{"compound": "Ba2La2CoTe2O12", "space_group": "R-3", "system": "neutral Co-on-La antisite, 38-atom cell", "method": "DFT-PBEsol", "computed highest occupied to lowest unoccupied eigenvalue gap [eV]": 0.000}
{"compound": "In3Ga3PAs5", "space_group": "Pm, No. 6", "system": "In_Ga (q = 0) center (site 2 of 3), 24 atoms per supercell", "method": "DFT-PBEsol", "computed highest occupied to lowest unoccupied eigenvalue gap [eV]": 0.071}